DFT results

* half-Heusler SnNiHf, Hᵢ center, under the most favorable growth conditions for the defect: r²SCAN with HSE06 band edges E_f(q = +1, E_F = E_VBM) 0.86 eV, E_f(q = 0, E_F = E_VBM) 1.31 eV, E_f(q = -1, E_F = E_VBM) 2.28 eV
* IrCuF₆ in P1̄, triclinic, (111) surface, half a layer of F termination above 2 F and CuIr: DFT (r2SCAN) local moment on the copper atoms nearest the surface 0.68 Bohr magnetons, local moment on the iridium atoms nearest the surface 0.53 Bohr magnetons
* calcite-type MgCO₃, N_O center: r²SCAN with HSE06 band edges (remark: further charges may be stable) no. of unpaired electrons for defect charge 0 1, no. of unpaired electrons for defect charge -1 0.00
* antifluorite Rb2S in Fm-3m, (111) surface, ending in Rb over S: r²SCAN+rVV10 directionally averaged tensile surface stress 0.5 N/m
* Sr₃B₂S₆ in C2/c, monoclinic, Be_B center: r²SCAN with HSE06 band edges E_ZPL (electron capture, initial charge 0) 2.40 eV, d_FC (electron capture, initial charge state 0) 0.90 eV, mean phonon energy of the q → q − 1 electron-capture transition with q = 0 34 meV, lower-bound Huang-Rhys factor for capture of an electron by the defect with charge 0 26.3, classical NMP barrier (e⁻ capture, initial charge state 0) 0.63 eV, free-to-bound emission peak (radiative electron capture, initial q = 0) 1.50 eV
* Nb₂Sr₂O₇ in Cmc2₁, orthorhombic, (010) surface, O termination above Sr, O and Nb, from the bulk band edges: DFT (r2SCAN) ionisation energy 6.9 eV
* Al₂Se₃ in Cc, monoclinic, Vac_Al center, 4a site at (0, 0.08, 0): r²SCAN+rVV10 with HSE06 band edges (remark: further charges may be stable) double acceptor level (1-/2-) above E_v 1.81 eV, double acceptor level (1-/2-) below E_c 1.16 eV, triple acceptor level (2-/3-) above E_v 2.24 eV, triple acceptor level (2-/3-) below E_c 0.73 eV
* Ir₅Mg₂SiB₂ in P4/mbm, tetragonal, (210) surface, MgIrSi (out of Mg₂Ir₃Si) termination above Mg: DFT (r2SCAN) work function 4.6 eV